Simulation summary

Within r2SCAN, LiBiPd2O4 (No. 129) (calculated at 600 K) is found to have a median group velocity of heat-carrying phonons along the direction of lowest thermal conductivity of 1.3 km/s and a median relaxation time τ of the heat carriers in the most thermally resistive direction of 31 ps.
SiAs4Se8 (No. 216) was studied in r²SCAN+rVV10, where its average frequency weighted by the Si partial VDOS equals 331 cm^-1, its average frequency weighted by the As partial VDOS equals 132 cm^-1 and its average frequency weighted by the Se partial VDOS equals 132 cm^-1.
Within r²SCAN+U, ZnMnTi2O6 (No. 146) (calculated at 300 K) is found to have a cutoff frequency for 50% of the phonon heat transport in 100 nm grains of 89 cm^-1 and a cutoff frequency for 90% of the phonon heat transport in 100 nm grains of 291 cm^-1.
Free holes in HfTiS4 (No. 10) was studied in HSE06+SOC, where its Seebeck coefficient S at T = 900 K and doping concentration 1e+18 cm⁻³ equals 599 μV K⁻¹, its Seebeck coefficient S at T = 900 K and doping concentration 1e+19 cm⁻³ equals 502 μV K⁻¹, its Seebeck coefficient S at T = 900 K and doping concentration 1e+20 cm⁻³ equals 307 μV K⁻¹ and its Seebeck coefficient S at T = 900 K and doping concentration 1e+21 cm⁻³ equals 129 μV K⁻¹.
BaLaCuS3 (No. 62) (calculated at 600 K) was studied in r²SCAN+rVV10, where its Λ_median of heat-carrying phonons equals 10 nm, its median group velocity vg of the heat carriers equals 2.0 km/s and its median τ of heat-carrying phonons equals 5.0 ps.
Within r²SCAN+U+rVV10 and HSE06, Cs4FeO3 (No. 2) is found to have a high-frequency relative permittivity of 3.47, an ionic dielectric constant of 6.91, a real part of the refractive index of 1.86, a double refraction of 0.032, a normal-incidence reflectivity from ε∞ of 0.091 and an electronic polarizability volume of 22.3 Å³ per formula unit.
Within r2SCAN, rhodium tetrafluoride (No. 43) (remark: without LO-TO splitting) is found to have a highest Γ-point phonon frequency of 683 cm^-1.
Within r2SCAN, rubidium uranate (No. 139) is found to have a F_vib(50 K) of 44 meV per atom, a F_vib(100 K) of 40 meV per atom, a F_vib(200 K) of 22 meV per atom, a F_vib(298 K) of -5 meV per atom, a F_vib(600 K) of -128 meV per atom and a F_vib(1000 K) of -349 meV per atom.
Within r2SCAN, Ba4MgSi2N6 (No. 70) is found to have a volume per atom of 17.6 Å3/atom.
LiNdTi2O6 (No. 26) was studied in r2SCAN (remark: signs depend on the cell's orientation), where its lattice-mediated part of the Pockels coefficient r33 equals -15.9 pm/V, its lattice-mediated part of the Pockels coefficient r51 equals -12.7 pm/V, its lattice-mediated part of the Pockels coefficient r13 equals -6.99 pm/V, its lattice-mediated part of the Pockels coefficient r23 equals -5.95 pm/V and its lattice-mediated part of the Pockels coefficient r42 equals -5.69 pm/V.
Within r2SCAN, RbLi2Ga2(BO3)3 (No. 13) is found to have a maximum polar LO phonon wavenumber of 1448 cm^-1.
Within r²SCAN and HSE06, Al3Sn(BO3)4 (R32) is found to have an ε(0) of 14.7.
Ba2Nd2Fe4O11 (No. 65) was studied in HSE06, where its high-frequency relative permittivity equals 5.11, its real part of the refractive index equals 2.26, its double refraction equals 0.047, its normal-incidence reflectivity from ε∞ equals 0.150 and its electronic polarizability volume equals 33.6 Å³ per formula unit.
MgGaCrS4 (No. 74) (calculated at 300 K) was studied in r2SCAN, where its single-grain lattice thermal conductivity κl (a axis, 100 nm grain) equals 3.5 W/mK, its lattice thermal conductivity along the b axis within a single 100 nm grain equals 3.8 W/mK and its grain-interior phonon thermal conductivity parallel to c at 100 nm grain size equals 3.4 W/mK.
Within r2SCAN, Ag2MgSnS4 (P-42m) is found to have a single-axis rms displacement u_rms (Ag, 0 K) of 0.058 Å, a single-axis rms displacement u_rms (Mg, 0 K) of 0.062 Å, a single-axis rms displacement u_rms (Sn, 0 K) of 0.040 Å and a single-axis rms displacement u_rms (S, 0 K) of 0.056 Å.
BaNiO2 (No. 63) was studied in r²SCAN+U+SOC, where its Seebeck coefficient at zero doping and 900 K with 1/τ(E) ∝ DOS(E) equals 240 μV K⁻¹.